Simulation summary

B2NP (space group Pmc21), (110) surface, 12.5 Å film; HSE12; computed electronic band gap 2.1 eV
delta-VN; DFT (LDA); computed electronic band gap 0.0 eV [observed: band gap 0 eV (NaCl type, a metal, no gap)]
Sn2AgNi3Sb (space group Cm, no. 8); DFT-HSE06; computed electronic band gap 0.0 eV
Y4CuZn2Ga (space group R-3m), (11-20) surface, 4.9 Å film; HSE03; computed electronic band gap 0.0 eV
LuYGe2O7 (space group C2, no. 5); DD-RSH-CAM; computed electronic band gap 7.5 eV
Al4CoRh5 (space group P4/mmm, no. 123), (110) surface, d_slab = 4.2 Å; PBEsol+DMFT; computed electronic band gap 0.0 eV
Sn6In2CuAu3 (space group P-3m1, no. 164), (10-10) surface, d_slab = 3.8 Å; DFT-HSE06; computed electronic band gap 0.0 eV
CaO2 (space group Immm, no. 71), (001) surface, d_slab = 11.4 Å; DFT-PBEsol; computed electronic band gap 1.7 eV
ZnBaSe2 (space group Pnma, no. 62), (001) surface, d_slab = 7.6 Å; DFT-HSE06; computed electronic band gap 2.6 eV
Ga2In3As2Sb3 (space group R3m, no. 160), (11-20) surface, d_slab = 6.6 Å; DFT-HSE06; computed electronic band gap 0.7 eV
VSnGe (space group P3212); r2SCAN+rVV10; computed electronic band gap 0.0 eV
AlGaZn2Ca (space group I-4m2, no. 119); DFT-HSE06; computed electronic band gap 0.0 eV